- rhombohedral C3SY8 (R-3m): r2SCAN+rVV10 electrons outside the atoms per formula unit 0.60